TlSbSeS [P-1] was studied in a photodiode's simulation (drift-diffusion, with HSE06's gap and AMSET on r²SCAN's bands), where its photocurrent density at saturation equals 1872.3 A/cm² and its quantum efficiency under 580 nm illumination equals 100 %.
Within a photodiode's simulation (drift-diffusion, with HSE06's gap and carriers and r²SCAN's spectrum), InScS2 [P63/mmc] (remark: for evenly absorbed light, since the calculation absorbs none) is found to have a photocurrent density at saturation of 10567.8 A/cm².